Calculated properties

Crystal; Method; Remark; Result; measured
MoPt2Si3 deposited on AlGaSb2(001); r²SCAN; -; interface energy E_int 0.51 J/m^2; -
a-Al2O3 with a crystalline WAlC2 metal gate, interfacial oxygen 4.5 nm⁻²; r²SCAN; "a learned potential made the glass; this method failed its lab check"; effective metal work function 4.054 eV; -
P-3m1 NiTe2(0001) on R-3m MgAl2Se4(0001); r²SCAN+rVV10 with HSE06 band edges; this method failed a lab check: a barrier's change between two metals on one substrate; "Ec − EF at the interface 1.03 eV; EF − Ev at the interface 0.93 eV"; -
Ta2AlC on Ge(110); r²SCAN with HSE06 band edges; this method failed its lab check; "Ec − EF at the interface 0.29 eV; EF − Ev at the interface 0.36 eV"; -
Ru(0001) on a ReO3(110) substrate; r²SCAN+rVV10; -; interlayer distance at the interface 1.24 Å; -
P63/mmc La(0001) deposited on P63/mmc MoTe2(0001); r²SCAN+rVV10; -; "shortest nearest-neighbour distance across the interface 3.23 Å; interface dipole potential -0.83 eV"; -
Mo(110) on a Nb2O5(100) substrate; r²SCAN+rVV10 with HSE06 band edges; -; Ec − EF at the interface 0.46 eV; -
R-3m NaInSe2(01-12) deposited on Pnma BaCu2S2(101); r²SCAN+rVV10; -; "ideal work of separation (W_sep) 1.12 J/m^2; shortest nearest-neighbour distance across the interface 2.41 Å; interface dipole potential 0.13 eV"; -
NiAl(110) on a SrF2(111) substrate; r²SCAN+rVV10 with HSE06 band edges; -; Ec − EF at the interface 3.08 eV; -
P6/mmm TaB2(10-12) deposited on Pca21 PtGeSe(010); r²SCAN+rVV10; this method failed a lab check: work of separation; ideal work of separation (W_sep) 2.17 J/m^2; -
F-43m GaSb(100)/F-43m InAs(100), coincidence cell 3; r²SCAN+rVV10; -; valence band step from InAs to GaSb 0.61 eV; the interface of GaSb with InAs: valence band offset = 0.51 eV (in size)
La deposited on 4H-SiC(000-1); r²SCAN; -; interface energy E_int 0.98 J/m^2; -